Calculated properties

HSE06 on r2SCAN geometries gives an In atom (bonded to 6 O; 3.84 Å from the defect) at an O vacancy holding two H (charge 0; as two H on metals; the missing O was bonded to 2 In and 1 Ga; nearest metals Ga at 1.9 Å, In at 2.0 Å, In at 2.5 Å, Zn at 3.1 Å and Ga at 3.4 Å) in amorphous InGaZnO4 (cooled at 3 K/ps) (remark: such values missed their lab check, which had only other elements; a learned potential made the glass) a nuclear quadrupole interaction constant C_Q(¹¹⁵In) of 167 MHz.